Computed values

rev-vdW-DF2 predicts that the elementary step RuOF4* → RuF4* + O* on Zn-covered Ru(0001) with 15.7 preadsorbed Zn atoms per nm² (1.02 nm² cell) (remark: the barrier may be far too high, as the path may not begin at the reactant's lowest pose) has a Ru-O distance in the transition state (breaking bond) of 2.39 Å, a magnitude of the transition state's imaginary frequency (rigid slab) of 245 cm-1, a net Bader charge on the adsorbate in the transition state of -2.43 e and a zero-point correction to the forward barrier of -0.02 eV.